{"formula": "ScHf2Ti6N9", "sg": "P-31m", "xc": "r2SCAN", "magnetization M [μB/atom]": 0.0}
{"formula": "BKO5SiZn", "sg": "P212121", "xc": "HSE06", "theoretical minimum vertical gap between the valence and conduction bands [eV]": 5.53}
{"formula": "NiPd2Te2", "sg": "P321", "xc": "r2SCAN", "density [g/cm3]": 8.62, "energy relative to competing phases [meV/atom]": 16, "crystal binding energy relative to isolated atoms [eV per atom]": 3.78, "DOS at the Fermi level [per eV per atom]": 0.36}
{"formula": "Rb4In2SnTa2O12", "sg": "P-3m1", "xc": "r2SCAN", "magnetization M [μB/atom]": 0.0}
{"formula": "Cs2CuAlCl5F", "sg": "P-1", "xc": "r2SCAN", "self-trapping energy of the hole polaron [eV]": 1.30, "depth of the hole polaron level [eV]": 2.46}
{"formula": "Pb4MgO5", "sg": "I-4", "xc": "r2SCAN+rVV10", "formation enthalpy [eV per atom]": -1.4}
{"formula": "F12PdV2", "sg": "R-3", "xc": "r2SCAN+U+rVV10", "max. atomic moment [Bohr magnetons]": 1.40, "magnetisation μ_0M [T]": 0.00, "energy of the lowest non-ferromagnetic order relative to the ferromagnetic state [meV per magnetic atom]": -3}
{"formula": "As3Ni2RhY3", "sg": "Cmcm", "xc": "r2SCAN", "density [g/cm3]": 7.03, "energy relative to competing phases [meV/atom]": 42, "crystal binding energy relative to isolated atoms [eV per atom]": 5.16, "DOS at the Fermi level [per eV per atom]": 0.36}